crystal	space group	case	functional	result
monoclinic Ca₁₀NiCr₉O₄₀	C2	-	r²SCAN+U	volume 13.7 Å³ per atom
monoclinic VRbN₂	C2/c	-	HSE06	computed band gap 2.01 eV
cubic Ni₁₆Mo₆Ge₇	Fm3̄m	-	r2SCAN	net magnetic moment 0.00 μB per atom
rhombohedral PmCeN₂	R3̄m	-	r2SCAN	bulk modulus 140 GPa
Pb2Sb3O9Br	P-3	-	HSE06+D3	formation energy -1.37 eV per atom
monoclinic Be₃P₂O₈	C2/c	(001) surface plane	r2SCAN	surface energy 0.44 J/m²
tetragonal Ga₄Sc₂Y	I4/mmm	-	r2SCAN	net magnetic moment 0.00 μB per atom
hexagonal AgBaC₈	P6mm	-	r²SCAN+rVV10	net magnetic moment 0.00 μB per atom
BaTa2O6	P4/mmm	-	r2SCAN	bulk modulus 213 GPa
Zr2O	P-31m	-	r2SCAN	volume 15.9 Å³ per atom
monoclinic Ta₃ZrC₃As₂	P2/m	(001) surface plane, slab: large	the study of adsorption in BEEF-vdW (on RPBE's structures)	spread of the adsorption energy of CO over BEEF-vdW's ensemble 0.05 eV
tetragonal GeSi₇	I4̄2m	-	the study of doping limits (r²SCAN, against HSE06's band edges)	n-type doping limit below the conduction-band bottom -1.32 eV; p-type doping limit above the valence-band top -1.40 eV
Na4CuSc2In3ZrS12	P21/m	(101) surface	r²SCAN+rVV10	surface energy 0.51 J/m²
AgTaF6	P42/mcm	-	HSE06	computed band gap 5.53 eV
delafossite CuYO₂	R3̄m	-	r2SCAN	volume 15.3 Å³ per atom
monoclinic Ta₄Ti₈Sc₄Zn₇MgO₄₀	P2	-	HSE06	computed least direct gap 4.24 eV
orthorhombic PtMnB	Cmcm	-	r2SCAN	net magnetic moment 0.00 μB per atom
rhombohedral TaScPbCaO₆	R3	-	r2SCAN	computed band gap 3.80 eV
tetragonal Ba₄SiTe₂	I4̄2d	(112) surface plane	r2SCAN	surface energy 0.47 J/m²
orthorhombic BiSbO₃	Pnma	-	G0W0 from r²SCAN (with r²SCAN's spin-orbit coupling added)	computed least direct gap by G0W0 with spin-orbit coupling 3.65 eV; computed excess of the least direct gap over the band gap by G0W0 with spin-orbit coupling 0.00 eV
orthorhombic MgBaH₃Cl	Pnma	-	r2SCAN	density 3.29 g/cm³; cohesive energy 3.03 eV/atom
hexagonal GaPt₆Pr₂	P6₃/mmc	-	r2SCAN	volume 19.9 Å³ per atom
monoclinic Pd₂BaGeSi	Cc	-	r2SCAN	net magnetic moment 0.00 μB per atom
orthorhombic PdRaSi	Pnma	-	r2SCAN	shear modulus 18 GPa; Young's modulus 47 GPa
hafnon (HfSiO₄)	-	interstitial copper (Cuᵢ)	r²SCAN, against HSE06's band edges	defect's donor level, below the conduction-band bottom 1.63 eV; defect's acceptor level, above the valence-band top 5.62 eV; defect's deepest level, from the nearer band edge 2.07 eV
KLiTiSiO5	P4/nmm	-	HSE06	computed band gap 5.05 eV
monoclinic LaSbN₂	Cc	-	r2SCAN	volume 18.2 Å³ per atom
tetragonal Ti₄ON	I4₁md	neutral vacant nitrogen site (Va_N), N-rich	r2SCAN	formation energy 4.04 eV
Y2UZrN5H	P1	-	r2SCAN	shear modulus 68 GPa; Young's modulus 174 GPa
orthorhombic SrTeSe₃	P2₁2₁2₁	-	r²SCAN+rVV10	density 5.46 g/cm³; energy above competing phases 17 meV/atom; cohesive energy 3.49 eV/atom
tetragonal Cu₂AgPSe₄	I4̄2m	-	r2SCAN	computed band gap 0.53 eV
triclinic Sn₁₅AuCsTe₁₅	P1	-	r²SCAN+rVV10	net magnetic moment 0.00 μB per atom